First-principles data

formula	space group	functional	O vacancy formation energy E_vac at the surface [eV]
cadmium pyrovanadate (Cd₂V₂O₇)	C2/m	DFT (r2SCAN)	3.99